Within r²SCAN, KCuS in P-6m2 is found to have a density of 3.464 g/cm³, a mean distance to the nearest neighbour of 2.623 Å, a lattice constant a of 3.956 Å, a lattice constant c of 4.765 Å and a mean distance from the K site to its 12 nearest neighbours of 3.300 Å. La5LuIn2N2 in I4/mmm was studied in GGA-PBEsol, where its lowest optical phonon at the zone centre (negative if imaginary) equals 31.94 cm⁻¹. SrPb2O2I2 in C2/m (+2% (001) biaxial strain) was studied in DFT-LDA, where its theoretical band gap equals 2.28 eV. Within mBJ, Ba2PtSe in R-3m (remark: doubtful) is found to have a hole mass (harmonic mean over directions) of 0.452 m_e.